Q: What does PET-OMat-S (machine-learned potential) give for AlGa2SbAs2 (space group Imm2) (remark: without LO-TO splitting)?
A: The highest zone-center phonon frequency is 343 cm-1.

Task: estimate the PBE result for Au4Cr (space group I4/m) (-1% strain applied along the [100] axis).
Answer: net magnetic moment 0.77 μB/atom